SOGGA predicts that the (010) surface of In5N2As2Sb (Cm) (8.0 Å film) has an ionization energy of 4.7 eV.